Simulation summary

Compound	Symmetry	System	Method	Remark	A_iso(⁶⁹Ga) [MHz]	Ga-69 dipolar hyperfine constant A_dip (A∥ = A_iso + 2A_dip) [MHz]
ZnGaInO4	P2/m, #10	complex of a zinc antisite on the gallium site and nitrogen substituting for oxygen, Ga and Zn ordered in rows, charge +3, spin 1/2, on the O site with 1 Ga and 3 In at a mean 2.15 Å, about C1 symmetry, nucleus: Ga with 5 O at 1.85 to 2.23 Å, 3.52 Å from the atom with the most spin	r²SCAN on HSE06 geometries	the isotropic part lacks core polarization; in a test radical the isotropic part was over 25% off the all-electron value	0.85	0.41
wurtzite GaN	P63mc, #186	complex of a gallium vacancy defect and germanium substituting for gallium, charge -1, spin 1/2, about Cs symmetry, nucleus: Ga with 4 N at 1.92 to 1.98 Å, 1.92 Å from the atom with the most spin, mean of 2 alike	PBEsol on HSE06 geometries	the isotropic part lacks core polarization	-71.4	1.10
monoclinic Ga2O3	-	complex of the oxygen self-interstitial and silicon substituting for gallium, charge 0, spin 1/2, on the Ga site with 4 O at a mean 1.84 Å, about C1 symmetry, nucleus: Ga with 6 O at 1.92 to 2.09 Å, 3.38 Å from the atom with the most spin	HSE	this charge is never the stable one; the isotropic part lacks core polarization	-23.4	0.90